First-principles data

Calculations on TS3 for Ta–O cleavage by H3PO4 in the Ta2O5 cluster model TaO(OH)2-OTaO(OH)2 in aqueous solution (1 further explicit water, etchant at 1 mol/L, a path on which the metal first binds the new group; at this point: Ta-O breaks) with ωB97M-V/SMD//B3LYP-D4 yield a WBI of the Ta–O bond to the leaving group of 0.05, an IAO partial charge of the central Ta of 2.04 e and an IAO atomic charge on the departing O atom of -0.79 e.